Simulation summary

Within r2SCAN+rVV10, the etch step (*O)3Si(CF3) + H2O(g) → (*O)3Si(OH) + CHF3(g) (H2O replacing CF3) on α-cristobalite SiO2(101) surface with 4.9 single silanols/nm² (1.63 nm² cell) is found to have a Si-O distance at the transition state (a bond that the reaction forms) of 1.74 Å, a C-H distance at the transition state (a bond that the reaction forms) of 1.76 Å, a O-H distance at the transition state (a bond that the reaction breaks) of 1.02 Å, a Si-C distance at the transition state (a bond that the reaction breaks) of 2.58 Å and a lower bound on the transition state's imaginary frequency of 577 cm-1.
The etch step (*N)2(*NH)SiH + H2O(g) → (*N)2SiH(OH)···*NH2 (H2O adding across the Si-N back bond (to *NH)) on β-Si3N4(0001) slab capped with 6.0 NH2/nm² and 6.0 NH/nm² (1.50 nm² cell) was studied in r2SCAN+rVV10, where its Si-O distance at the transition state (a bond that the reaction forms) equals 2.01 Å, its N-H distance at the transition state (a bond that the reaction forms) equals 1.28 Å, its O-H distance at the transition state (a bond that the reaction breaks) equals 1.18 Å and its lower bound on the transition state's imaginary frequency equals 968 cm-1.